DFT results

LDA gives D03 Fe3Ga (Fm-3m) (+2.25% shear strain between [001] and [110]) a density of states within about 0.2 eV of the Fermi level of 0.948 states/eV per atom, a mean Fermi velocity of 2.284 10⁵ m/s, a spin polarisation near the Fermi level of -42.41 % and a largest spin moment on one atom of 2.405 μB. Experimentally, unstrained Fe3Ga (Fm-3m) has an ordered moment of 2.18 μB (for Fe, 298 K, site D).
WC gives SrMgZnAl (F-43m) (at 1.5 GPa) a density of states within about 0.2 eV of the Fermi level of 0.334 states/eV per atom and a mean Fermi velocity of 8.567 10⁵ m/s.
vdW-DF-C09 predicts that tetragonal Pd3In2 (I4/mmm, no. 139) (on the lattice of Pd3Al2) has a density of states within about 0.2 eV of the Fermi level of 0.314 states/eV per atom.
LDA gives trigonal Mg2EuAs2 (P-3m1, no. 164) (-1.5% biaxial strain in the (0001) plane, other dimensions held) a density of states within about 0.2 eV of the Fermi level of 0.897 states/eV per atom, a spin polarisation near the Fermi level of 97.40 % and a largest spin moment on one atom of 6.731 μB.